Calculated properties

Within DFT-LDA, MnCo [#221] is found to have a D(E) averaged from about 0.2 eV below to about 0.2 eV above EF of 1.015 states/eV per atom, a Fermi velocity averaged over the Fermi surface of 2.947 10⁵ m/s, a spin polarisation in the vicinity of the Fermi level of 76.22 %, an isotropic shear modulus μ (Hill approximation) of 115.5 GPa, a Young's modulus E in the Hill approximation of 299.7 GPa and a C11 of 348.3 GPa.

Within GGA-PBE, HfWSe5 [#107] is found to have a D(E) averaged from about 0.2 eV below to about 0.2 eV above EF of 0.590 states/eV per atom.

Within r²SCAN, a 2D sheet of FeCoO4 is found to have a D(E) averaged from about 0.2 eV below to about 0.2 eV above EF of 0.265 states/eV per atom, a spin polarisation in the vicinity of the Fermi level of -99.22 % and a largest local magnetic moment (spin contribution) of 2.069 μ_B.

HfTi [R-3m] was studied in PW91, where its D(E) averaged from about 0.2 eV below to about 0.2 eV above EF equals 1.625 states/eV per atom and its Fermi velocity averaged over the Fermi surface equals 3.781 10⁵ m/s.

AgBGe [#194] was studied in GGA-PBE, where its D(E) averaged from about 0.2 eV below to about 0.2 eV above EF equals 0.155 states/eV per atom.

Within PBE+D3(BJ), GeSiCSn [#156] (+2.4% uniaxial strain along [0001]) is found to have a D(E) averaged from about 0.2 eV below to about 0.2 eV above EF of 0.077 states/eV per atom, a strain energy per atom of 7.513 meV atom⁻¹ and a σ (uniaxial, tension positive) of 5.093 GPa.

Cu3GaN [#221] (at 10 GPa) was studied in r²SCAN, where its D(E) averaged from about 0.2 eV below to about 0.2 eV above EF equals 0.349 states/eV per atom.

Ta5NbC3 [#8] (-3% biaxial strain in the (100) plane, other dimensions held) was studied in GGA-PBEsol, where its D(E) averaged from about 0.2 eV below to about 0.2 eV above EF equals 0.271 states/eV per atom, its strain energy per atom equals 53.81 meV atom⁻¹ and its average in-plane stress (tensile positive) equals -22.63 GPa.